Simulation summary

SiMe3(NMe2) adsorbed on Ge(111), with one Cl on each top Ge atom, not dissociated, surface concentration 0.80E14 cm-2 / r²SCAN+rVV10 (remark: not checked against measurements) / adsorption energy E_ads (negative = exothermic): -0.50 eV
amorphous mixed oxide of indium, gallium and zinc in the atomic proportions 1:4:1, O atom (bonded to 3 Ga; 3.19 Å from the defect) at an O vacancy holding one H (charge +1; as H on metal; the missing O was bonded to 1 In, 1 Ga and 1 Zn; nearest metals Ga at 1.9 Å, In at 2.2 Å, Zn at 2.2 Å, Ga at 3.4 Å and Ga at 3.6 Å) / HSE06 on r²SCAN geometries (remark: such values missed their lab check; a learned potential made the glass) / C_Q (e²qQ/h) of ¹⁷O: 6.22 MHz
zinc-blende GaP [F4̄3m], oxygen-nitrogen pair (O_P–N_P), charge 0, Cs symmetry, atom: the defect's O, with 3 Ga as neighbours / r²SCAN / ωE (stiffest axis, all other atoms clamped): 421 cm^-1 / Einstein wavenumber along the intermediate principal axis (all other atoms fixed): 402 cm^-1 / lowest principal Einstein frequency of the atom with the rest of the lattice held fixed: 238 cm^-1
OH-terminated α-cristobalite SiO₂(101) with 4.9 single Si-OH groups per nm², band of the skeletal bend at CH bonded to two C and Hf (mixed with the bend of CH bonded to two C and Hf; the higher in wavenumber of 2 such; 3 modes per cell) at the reacting site after the step O-Hf(C5H5)2Cl* + H2O → O-Hf(C5H5)2(OH)* + HCl (earlier: HfCp2Cl2 binds at O-H and loses Cl as HCl), computational cell 1.6 nm² in area / PBEsol (remark: not checked against measurements; another conformer than in r2SCAN+rVV10; the product may have lower forms) / IR intensity per cell with the field normal to the surface: 0.7 km/mol